Calculated properties

| Compound | Symmetry | Case | Functional | Density of states within about 0.4 eV of the Fermi level [states/eV per atom] |
|---|---|---|---|---|
| Nb₂SSe₃ | P-6m2 | neutral S monovacancy (VS), supercell of 36 atoms | rVV10 | 0.687 |